Formula; Symmetry; System; Theory; Remark; Energy of substitution [eV]
V3Ag2; I4/mmm; Ti substituting for V (8-fold site), 1 in 15; DFT-PBEsol; -; 0.31
W3CrB4; P1, No. 1; point defect C_B (site 4 of 4), 1 in 16; DFT-HSE06; doubtful: the cell isn't fully relaxed; 2.54
RbAuTe; P6_3/mmc, No. 194; point defect As_Te, 1 in 8; BLYP+D3; doubtful: it includes the strain energy of another functional's geometry; 0.98
Cu2C3S3; P-1, No. 2; point defect Sb_C (site 1 of 3), 1 in 12; r2SCAN+SOC; doubtful: it includes the strain energy of another functional's geometry; 2.98
Ge2N2O; Cm; As substituting for Ge, 1 in 12; r2SCAN+D3(BJ)-ATM; doubtful: it includes the strain energy of another functional's geometry; 3.14
La6SnP2Se3; P-1, No. 2; point defect Cl_Se (site 1 of 2), 1 in 9; MACE-MPA-0 (machine-learned potential); -; 0.39
Cu2Al3; P-3m1; Ca substituting for Cu, 1 in 12; DFT (LDA); doubtful: it includes the strain energy of another functional's geometry; 1.41
Sc2MnS4; I4_1/amd, No. 141; point defect In_Sc, 1 in 8; SevenNet-l3i5 (machine-learned potential); not the ground state; 3.53
TiMo3Te8; Pmm2, No. 25; point defect I_Te (site 3 of 4), 1 in 16; DFT-HSE06; doubtful: it includes the strain energy of another functional's geometry; -0.36
Y2GaSnGe; P2_1/m, No. 11; point defect Li_Ga, 1 in 6; DFT (LDA); doubtful: it includes the strain energy of another functional's geometry; 0.83
CsLi2H3O3; P2_1/m, No. 11; point defect Se_O (site 2 of 3), 1 in 12; DFT (LDA); doubtful: it includes the strain energy of another functional's geometry; 3.15
face-centered cubic elemental ruthenium; -; point defect Pd_Ru, 1 in 27; DFT-PBEsol; -; 0.19
CaMo6Se8; R-3; I substituting for Se (next to 1 Ca and 3 Mo), 1 in 16; DFT-r2SCAN; -; 0.81
ZrNbV4; F-43m, No. 216; point defect Sc_Zr, 1 in 4; DFT-r2SCAN; -; 0.83
Ti5C3P2; R-3m; O substituting for C (site 1 of 2), 1 in 12; r2SCAN+D3(BJ)-ATM; -; -3.55
Mg3NiO4; Pm-3m, No. 221; point defect Bi_Ni, 1 in 8; r2SCAN+rVV10; -; 5.03
Hf2WAl3; R-3m, No. 166; point defect Sn_Al, 1 in 12; MS-B86bl; doubtful: it includes the strain energy of another functional's geometry; 0.65
Cd3SeTe2; P-4m2, No. 115; point defect I_Te (site 2 of 3), 1 in 8; rVV10; doubtful: it includes the strain energy of another functional's geometry; 0.19
Hf3ZrO; R-3m, No. 166; point defect Sn_Zr, 1 in 7; DFT-r2SCAN; -; 0.04
Cu2Ti3O8; C2/m, No. 12; point defect Zr_Ti (site 1 of 2), 1 in 6; PET-OMat-S+D3(BJ) (machine-learned potential); not the ground state; -0.44
palladium ditelluride; P-3m1, No. 164; point defect P_Te, 1 in 18; DFT-r2SCAN; -; 0.83
Hf6Zr2Mn; P-62m, No. 189; point defect Y_Zr, 1 in 6; MACE-MPA-0 (machine-learned potential); -; 0.40
MgAu4Zn2Al; R-3m; Pb substituting for Al, 1 in 4; DFT-HSE06; doubtful: it includes the strain energy of another functional's geometry; 1.61
wurtzite magnesium selenide; -; point defect Ga_Mg, 1 in 24; PBEsol+D3(BJ); doubtful: it includes the strain energy of another functional's geometry; 2.49